Simulation summary

[DFT (r2SCAN)] CaAg2 (space group Imma, orthorhombic) (remark: metallic, and in good metals electrons carry most of the heat): electronic thermal conductivity by Wiedemann Franz at 300 K = 95 W/(m K), bulk over shear modulus = 3.28, longitudinal sound speed = 3.57 km/s, transverse sound speed = 1.66 km/s, mean sound speed = 1.87 km/s, Debye temperature = 196 K, minimum lattice thermal conductivity = 0.47 W/(m K)
[DFT (r2SCAN)] ZrTa3Nb4 (space group P4/mmm) (remark: metallic, and in good metals electrons carry most of the heat): electronic thermal conductivity by Wiedemann Franz at 300 K (PBEsol) = 24 W/(m K), bulk over shear modulus = 4.49, longitudinal sound speed = 4.40 km/s, transverse sound speed = 1.82 km/s, mean sound speed = 2.06 km/s, Debye temperature = 232 K, minimum lattice thermal conductivity = 0.64 W/(m K)
[DFT (r2SCAN)] L12 ZrPt3 (remark: metallic, and in good metals electrons carry most of the heat): electronic thermal conductivity by Wiedemann Franz at 300 K = 66 W/(m K), bulk over shear modulus = 2.18, longitudinal sound speed = 4.75 km/s, transverse sound speed = 2.53 km/s, mean sound speed = 2.83 km/s, Debye temperature = 332 K, minimum lattice thermal conductivity = 0.85 W/(m K)
[r2SCAN+rVV10] Ba2CuAg (space group R3m) (remark: metallic, and in good metals electrons carry most of the heat): electronic thermal conductivity by Wiedemann Franz at 300 K (r2SCAN) = 25 W/(m K), bulk over shear modulus = 2.43, longitudinal sound speed = 2.42 km/s, transverse sound speed = 1.25 km/s, mean sound speed = 1.40 km/s, Debye temperature = 124 K, minimum lattice thermal conductivity = 0.24 W/(m K)
[DFT (r2SCAN)] L21 Cu2TiAl (remark: metallic, and in good metals electrons carry most of the heat): electronic thermal conductivity by Wiedemann Franz at 300 K = 47 W/(m K), bulk over shear modulus = 2.24, longitudinal sound speed = 6.18 km/s, transverse sound speed = 3.27 km/s, mean sound speed = 3.65 km/s, Debye temperature = 458 K, minimum lattice thermal conductivity = 1.3 W/(m K)
[DFT (r2SCAN)] YScCu2 (space group P4/mmm) (remark: metallic, and in good metals electrons carry most of the heat): electronic thermal conductivity by Wiedemann Franz at 300 K = 31 W/(m K), bulk over shear modulus = 2.16, longitudinal sound speed = 4.85 km/s, transverse sound speed = 2.60 km/s, mean sound speed = 2.90 km/s, Debye temperature = 325 K, minimum lattice thermal conductivity = 0.79 W/(m K)
[DFT (r2SCAN)] MgRh6As4 (space group P-6m2, hexagonal) (remark: metallic, and in good metals electrons carry most of the heat): electronic thermal conductivity by Wiedemann Franz at 300 K = 9.4 W/(m K), bulk over shear modulus = 3.37, longitudinal sound speed = 5.33 km/s, transverse sound speed = 2.46 km/s, mean sound speed = 2.77 km/s, Debye temperature = 333 K, minimum lattice thermal conductivity = 0.93 W/(m K)
[DFT (r2SCAN)] LaScNi2Sn2 (space group P-3m1, trigonal) (remark: metallic, and in good metals electrons carry most of the heat): electronic thermal conductivity by Wiedemann Franz at 300 K = 25 W/(m K), bulk over shear modulus = 1.90, longitudinal sound speed = 4.71 km/s, transverse sound speed = 2.62 km/s, mean sound speed = 2.91 km/s, Debye temperature = 315 K, minimum lattice thermal conductivity = 0.73 W/(m K)